[HSE06] Ca2MgWO6 (P21/c), (001) surface, ending in 2 O over MgW, from the bulk band edges: electron affinity (EA) = 2.78 eV